Formula, System, Functional, Remark, Minimum bond length from adsorbed-species carbon to surface rhodium [Å], Longest C-C bond length in the adsorbate [Å], Adsorbate C–H bond length [Å]
CHCHC adsorbed on Rh(111) precovered with 4.0 C per nm², 1.01 nm² cell, rev-vdW-DF2, "the layer rearranges into a higher form than its reference, and a lower one may exist", 1.93, 1.43, 1.10